DFT results

We ran r2SCAN on HSE06 geometries on an aluminum-for-gallium substitution adjacent to a manganese-for-gallium substitution in wurtzite GaN (charge -1, spin 5/2, about C1 symmetry, nucleus: Ga with 4 N at 1.90 to 1.96 Å, 3.2 Å from the atom with the most spin) and found that its C_Q(⁶⁹Ga) is -12.3 MHz and its N↑ − N↓ in the atom's Voronoi cell is 0.011 electrons.